DFT results

In8N5As3 (P3m1), Pb substituting for In (site 2 of 8), 1 in 24 by HSE06 → DOS near E_F (about ±0.4 eV) 0.111 states/eV per atom
Yb3Co (Pnma, #62) by r2SCAN+SOC → DOS near E_F (about ±0.4 eV) 0.636 states/eV per atom
Y4PtAl3 (Pmm2), Cu substituting for Pt, 1 in 4 by r2SCAN+SOC → DOS near E_F (about ±0.4 eV) 0.775 states/eV per atom
In4PSb3 (R3m, #160) by HSE06 → DOS near E_F (about ±0.4 eV) 0.044 states/eV per atom
Ta2Mo3 (R-3m, #166), neutral Ta on the Mo site (next to 4 Mo and 4 Ta), 35 atoms/cell by MS-PBEl → DOS near E_F (about ±0.4 eV) 0.518 states/eV per atom
YIn7 (Fm-3m, #225), neutral In on the Y site, 32 atoms/cell by HSE06 → DOS near E_F (about ±0.4 eV) 0.435 states/eV per atom
SnPtS3Te (P3m1, #156) by rev-vdW-DF2 → DOS near E_F (about ±0.4 eV) 0.367 states/eV per atom
V10Ga6C (P-31m, #162) by SG4 → DOS near E_F (about ±0.4 eV) 0.751 states/eV per atom
Cm3CdO4 (R-3m, #166), neutral Cd vacancy, 32 atoms/cell by PBEsol+SOC (remark: doubtful) → DOS near E_F (about ±0.4 eV) 0.496 states/eV per atom
Ti8C3P2N3 (P-3m1, #164) by vdW-DF-cx → DOS near E_F (about ±0.4 eV) 0.342 states/eV per atom
NbW2Pt2Si6 (Cm, #8) by optB88-vdW → DOS near E_F (about ±0.4 eV) 0.453 states/eV per atom
W2B (ditungsten boride) (I4/mcm, #140), Pb on the W site, 25% Pb doping by OFR2 → DOS near E_F (about ±0.4 eV) 0.467 states/eV per atom